DFT results

Calculations on a defect pair of a carbon atom occupying a silicon lattice site and a carbon atom occupying a silicon lattice site in α-quartz SiO₂ (charge +1, spin 1/2, about C1 symmetry, nucleus: O with 2 Si at 1.61 Å, 2.61 Å from the atom with the most spin) with HSE06 yield an isotropic ¹⁷O hyperfine coupling a of -1.49 MHz, an axial ¹⁷O hyperfine coupling b (A∥ = a + 2b) of -6.83 MHz, a quadrupole coupling eQVzz/h of ¹⁷O of -5.36 MHz, a field-gradient asymmetry η of 0.37, a net spin on the atom (in its Voronoi cell) of 0.034 electrons and a net s spin on the atom (in its PAW sphere) of 0.001 electrons.